Simulation summary

Calculations on Ru(Rh) (next to 8 Rh and 4 V) in VRh6Ga (space group P4/mmm) (1 in 24) with r²SCAN yield a substitutional energy of 0.45 eV.

Calculations on neutral C(i) in Zr2MnPt9 (space group P4/mmm) (24-atom cell) with r²SCAN yield an average DOS within approximately ±0.4 eV of the Fermi level of 0.326 states/eV per atom, a spin polarisation of the electronic states near the Fermi level of 4.96 %, a net magnetic moment of the simulation cell (spin only) of 8.82 μB and a max. atomic spin moment ms of 4.369 μB.